Simulation summary

r2SCAN+rVV10 gives cadmium sulfide (CdS) (R-3, no. 148) an energy of formation of -0.68 eV/atom. As measured, CdS (hexagonal, P63mc) has a formation enthalpy of -149.4 kJ/mol (298 K). r2SCAN meta-GGA predicts that IrTi$_{2}$ (I4/mmm, no. 139) has an energy of formation of -0.78 eV/atom. r2SCAN meta-GGA gives uranium oxytelluride (UOTe) (P4/nmm, no. 129) an energy of formation of -2.41 eV/atom. r2SCAN meta-GGA gives In$_{3}$SbO$_{7}$ (P-1, no. 2) an energy of formation of -1.74 eV/atom. r2SCAN+rVV10 gives Pd$_{2}$NiTe$_{3}$Se$_{3}$ (P31m, no. 157) an energy of formation of -0.32 eV/atom. r2SCAN meta-GGA gives Rh$_{3}$PbO$_{6}$ (Cmcm, no. 63) an energy of formation of -0.95 eV/atom. r2SCAN+rVV10 predicts that LiCl·H$_{2}$O (Pmma, no. 51) has an energy of formation of -1.49 eV/atom. Experiment gives LiCl(H2O)1 (phase not stated) a formation enthalpy of -170.31 kcal/mol, or -1.4771 eV/atom (298 K). r2SCAN+rVV10 predicts that Ba10CuB5N12 (Imma) has an energy of formation of -1.11 eV/atom. r2SCAN meta-GGA gives Ti3TlC (Pm-3m) an energy of formation of -0.53 eV/atom. r2SCAN meta-GGA predicts that Hg$_{2}$Pd$_{4}$SbTe$_{2}$ (P6$_{3}$/mmc, no. 194) has an energy of formation of -0.26 eV/atom. r2SCAN meta-GGA predicts that Y19Ir4In17 (P4/m) has an energy of formation of -0.70 eV/atom. r2SCAN meta-GGA predicts that SnPbCa$_{2}$Si$_{2}$O$_{10}$ (P-1, no. 2) has an energy of formation of -2.57 eV/atom. HSE06 hybrid DFT predicts that ilmenite-type cadmium metagermanate has an energy of formation of -1.48 eV/atom. r2SCAN meta-GGA gives AlCsS$_{2}$ (C2/c, no. 15) an energy of formation of -1.56 eV/atom. r2SCAN meta-GGA predicts that Zn$_{9}$CuNi$_{12}$RbSb$_{2}$ (P4/mmm, no. 123) has an energy of formation of -0.23 eV/atom. r2SCAN+U predicts that Fe$_{4}$Sb$_{2}$O$_{9}$ (P321, no. 150) has an energy of formation of -1.59 eV/atom. r2SCAN meta-GGA predicts that ReGe$_{2}$ (C2/m, no. 12) has an energy of formation of 0.03 eV/atom. In experiments on ReGe2 (phase not stated), the formation enthalpy is -8.37 kJ/mol (vapor-tension measurements). r2SCAN+rVV10 predicts that Mg$_{3}$TeSe$_{2}$ (Immm, no. 71) has an energy of formation of -1.28 eV/atom. HSE06 hybrid DFT gives ZnZrN2 (R-3m) an energy of formation of -0.93 eV/atom. r2SCAN+rVV10 gives Al$_{4}$O$_{9}$B$_{2}$ (Cmc2$_{1}$, no. 36) an energy of formation of -3.10 eV/atom. Experiment gives Al4O9B2 (orthorhombic) a formation enthalpy of -4690.7 kJ/mol (298 K). r2SCAN meta-GGA predicts that HgF2 (Fm-3m) has an energy of formation of -1.61 eV/atom. Measurements on HgF2 (Fm-3m) find a formation enthalpy of -400 kJ/mol (298 K). r2SCAN+rVV10 predicts that TlBa6Ru4NbO18 (P-3m1) has an energy of formation of -2.28 eV/atom. r2SCAN meta-GGA predicts that CoCr$_{2}$B$_{2}$ (Cmmm, no. 65) has an energy of formation of -0.30 eV/atom. r2SCAN meta-GGA predicts that Mo$_{2}$W$_{2}$C$_{3}$ (Pmn2$_{1}$, no. 31) (spin-paired calculation) has an energy of formation of -0.06 eV/atom. r2SCAN meta-GGA gives Au$_{2}$SrO$_{2}$ (I4$_{1}$/amd, no. 141) an energy of formation of -1.23 eV/atom. r2SCAN+U predicts that Cr$_{2}$GeSb$_{4}$O$_{13}$ (P-1, no. 2) has an energy of formation of -1.82 eV/atom. r2SCAN+rVV10 gives HfRb$_{2}$O$_{3}$ (Cmcm, no. 63) an energy of formation of -2.74 eV/atom. B3LYP predicts that PtCu$_{16}$Si$_{7}$O$_{24}$ (Pm, no. 6) has an energy of formation of -1.54 eV/atom. HSE06 hybrid DFT predicts that Nb$_{4}$La$_{11}$TlO$_{28}$ (Pm, no. 6) has an energy of formation of -3.23 eV/atom. r2SCAN meta-GGA predicts that Pt$_{6}$HfY (R-3m, no. 166) has an energy of formation of -1.12 eV/atom. r2SCAN meta-GGA gives Na3AlO3 (P-1) an energy of formation of -2.22 eV/atom. r2SCAN+rVV10 predicts that AlBiI$_{4}$Br$_{2}$ (P-1, no. 2) has an energy of formation of -0.78 eV/atom.